Calculated properties

Compound & System & Method & Mean Born effective charge of Ho [e] & Mean Born effective charge of Hf [e] & Mean Born effective charge of O [e] \\
\hline
Ho-doped monoclinic HfO$_2$ (P21/c) with Ho on 6.25% of cation sites and charge-compensating vacancies on 1.56% of O sites & no applied stress, one SQS realization with cell contents Hf$_{30}$Ho$_2$O$_{63}$ & r2SCAN+rVV10 & 3.87 & 5.10 & -2.55 \\